Computed values

tetragonal Mo5Sb4 (No. 87), Sb-site Sn, 1 in 12 / r²SCAN+rVV10+SOC (remark: doubtful: it includes the strain energy of another functional's geometry) / substitution energy: 0.2 eV
triclinic Mg13Ag2 (No. 2), Ag-site Li, 1 in 6 / r2SCAN / substitution energy: 0.2 eV